{"compound": "the gas-phase ligand exchange NbH3Cp2 + SiH3N(CH3)2 → NbH2(N(CH3)2)Cp2 + SiH4", "method": "ωB97X-D3(BJ)", "R_Nb–H (reacting bond in reactant 1) [Å]": 1.74, "Nb–H Mayer bond order in the first reactant (reacting bond)": 0.85, "net charge on the Nb atom in reactant 1 by Hirshfeld partitioning [e]": 0.41, "second reactant's reacting Si–N bond length [Å]": 1.72, "Si-N Mayer BO (reacting bond, reactant 2)": 1.11, "Hirshfeld atomic charge q(Si) in the second reactant [e]": 0.34}